First-principles data

With HSE06, we obtain for cobalt hopping between interstitial positions in hexagonal lanthanum oxide (path: the lowest for long-range travel within one plane, charge 0) (remark: a rival form or path lies close; the supercell may bias an open shell's anisotropy; not checked against measurements) a slope of the migration barrier with tensile biaxial strain in the (001) plane of 163 meV/%, a slope of the migration barrier with tensile strain under uniaxial stress along [100] (minimum over orientations) of 2 meV/% and a slope of the migration barrier with tensile strain under uniaxial stress along [100] (maximum over orientations) of 70 meV/%.
With LDA, we obtain for Hf0.5Zr0.5O2:Ti (Pca2₁, Ti on 6.25% of cation sites) ((001) growth plane, 0% biaxial strain, disorder represented by a single quasi-random Hf15Zr15Ti2O64 supercell) (remark: not checked against measurements) a mean static permittivity (at fixed strain) of 24.6, a static permittivity normal to the film (at fixed strain) of 24.7, a mean optical permittivity of 5.48, a static permittivity along the long axis a (at fixed strain) of 21.7, a static permittivity along b (at fixed strain) of 27.4 and a static permittivity along the polar axis c (at fixed strain) of 24.7.
With transition-state theory on optB88-vdW//r²SCAN+rVV10, we obtain for the reaction [C2H3O2]* + Hf(NMe2)4 → NMe2* + [C2H3O2]Hf(NMe2)3* (Hf(NMe2)4 = tetrakis(dimethylamido)hafnium) at a full inhibitor layer of acetic acid (bound by AcOH → C2H3O2* + H*; 3.2 per nm²), less one molecule per cell, on bare (001) face of TiSi2 in the C54 structure (Strukturbericht notation) (10 Pa gas pressure, 1.57 nm² cell) (remark: not checked against measurements; an unconfirmed saddle; the product can fall back, so it assumes a further step that takes 1 s; the slab has a lower form; with estimated vibrations) a log10 of the net rate per site in s⁻¹, ignoring competing reactions (150 °C) of -5.0, a log10 of the net rate per site in s⁻¹, ignoring competing reactions (250 °C) of -7.1 and a log10 of the net rate per site in s⁻¹, ignoring competing reactions (350 °C) of -8.9.
Calculations on vacancy-mediated copper diffusion on the zinc sublattice in B4 zinc oxide (path: the lowest for long-range travel within one plane, charge -2) with r²SCAN (remark: a rival form or path lies close; the supercell may bias an open shell's anisotropy; not checked against measurements) yield a slope of the migration barrier with tensile biaxial strain in the (001) plane of 86 meV/%, a slope of the migration barrier with tensile strain under uniaxial stress along [100] (minimum over orientations) of -23 meV/% and a slope of the migration barrier with tensile strain under uniaxial stress along [100] (maximum over orientations) of 94 meV/%.
With r²SCAN + SOC + Boltzmann transport with a constant mean free path, we obtain for C14 LaOs2 (DFT-r2SCAN optimised crystal structure) (remark: the same calculation in r2SCAN missed its lab check; a component's sign depends on the scattering that is assumed) an ordinary weak-field Hall coefficient at 295 K (negative if electron-like) (field along a) of -1.83 ×10⁻¹⁰ m³/C, an ordinary weak-field Hall coefficient at 295 K (negative if electron-like) (field along c) of -3.85 ×10⁻¹⁰ m³/C and an ordinary weak-field Hall coefficient at 295 K (negative if electron-like) (averaged over directions) of -2.51 ×10⁻¹⁰ m³/C.
Calculations on a neutral C atom on Si's site in H-terminated Si(001)-(2×1) under −1.5% in-plane strain (lateral cell area of 2.29 nm²) with RPBE//r²SCAN+rVV10 (remark: r2SCAN+rVV10 missed its lab check) yield a segregation energy from the ninth atomic layer to the sixth atomic layer (negative if favourable) of -0.03 eV.
With LAK on r²SCAN geometries, we obtain for a Zn atom (bonded to 4 O; 2.51 Å from the defect) at interstitial H (charge +1; as a hydroxyl; nearest metals Ga at 2.4 Å, Zn at 2.5 Å, Zn at 2.7 Å, Zn at 2.7 Å and Zn at 3.2 Å) in InGaZnO4 in a low-density amorphous state at 4.75 g/cm³ (remark: such values missed their lab check; a learned potential made the glass) a quadrupole coupling C_Q of ⁶⁷Zn of 24.8 MHz.
With r²SCAN+rVV10//rev-vdW-DF2, we obtain for the reaction SiCH3* → CH3* + Si* on Si-terminated MnP-type RhSi(011) (axes b < a < c) (remark: not checked against measurements) a reaction energy (each species adsorbed separately) of -0.19 eV.
Calculations on Pca21-phase Hf0.5Zr0.5O2 with germanium on 6.25% of its cation sites and charge-uncompensated vacancies on 1.56% of its O sites (zero stress, single Hf15Zr15Ge2O63 SQS cell, homogeneous polarization switching with polar and spacer layers interchanged) with r²SCAN (remark: the same calculation in r2SCAN+rVV10 missed its lab check; another path to the same state is lower; real films switch at far lower fields) yield an intrinsic coercive field from the path's steepest slope (forward) of 11.0 MV/cm and an intrinsic coercive field from the path's steepest slope (backward) of 13.5 MV/cm.
With rev-vdW-DF2, we obtain for Ni(CH3N(CH3)CH2C(CH3)O) adsorbed on Ni/Si-terminated NiSi(010) (axes b < a < c) (remark: this method missed its lab check) a formation energy (against Ni(s), CH4(g), H2O(g), NH3(g) and H2(g)) of 2.29 eV.
Calculations on the gas-phase reaction PMe2(OSiMe3) → PMe2 + OSiMe3 with a collision-limit estimate on ωB97M(2)//PBE0-D3(BJ) (remark: not checked against measurements) yield a log10 of an upper bound on the high-pressure rate constant in s⁻¹ (200 °C) of -27.2, a log10 of an upper bound on the high-pressure rate constant in s⁻¹ (300 °C) of -19.0 and a log10 of an upper bound on the high-pressure rate constant in s⁻¹ (400 °C) of -13.2.
Calculations on [Ir(H2O)6]³⁺(aq) ⇌ [Ir(OH)(H2O)5]²⁺(aq) + H⁺(aq) with r²SCAN-D4/SMD//B3LYP-D4 with no outer waters and a literature proton hydration energy (remark: the same calculation in ωB97M-V/SMD missed its lab check; the method's mean absolute error on like measurements is 4.0 log units) yield a pKa at 25 °C of -3.1.
With HSE06 ΔSCF on r²SCAN+rVV10 geometries, we obtain for a surface Si atom (bonded to 3 Si, and to Cl of the adsorbate; 0.3 Å below the adsorbate-free surface's top heavy atom) beside the adsorbed product of the step MoO2Cl2 → MoO2Cl* + Cl* on clean Si(100)-p(2×2) surface with asymmetric dimers (at a coverage of 0.85/nm²) (remark: its lab check passed, but had no case like this; the product may have lower forms; less sure, as electrons probably drifted into a level that the hole pulls down) a core-level Si 2p3/2 binding energy (from the vacuum level of the adsorbate-free surface, calibrated to one measured line) of 105.16 eV and a core-level Si 2p3/2 binding-energy shift (relative to the substrate's own line) of 0.87 eV.
Calculations on the reaction cyclo[C(C(C)(CH3))CCC(CH)CHCH]* + O* → cyclo[C(C(C)(CH3))CCC(C)CHCH]* + OH* on Ru(0001) with optB88-vdW//rev-vdW-DF2 (remark: not checked against measurements) yield a reaction energy (each species adsorbed separately) of 0.69 eV.
Calculations on dissociative electron attachment to gas-phase MoCl2(OH) producing MoCl2⁻ and OH with B2GP-PLYP-D3(BJ)//ωB97X-D3(BJ) (remark: not checked against measurements) yield a thermochemical threshold energy at 0 K of 1.95 eV.
With CCSD(T)//ωB97X-D3(BJ), we obtain for the gas-phase dissociative electron attachment e⁻ + IrBr4 → IrBr3 + Br⁻ (remark: not checked against measurements; a ground state's spin is unsure) a thermochemical threshold energy at 0 K of -1.51 eV.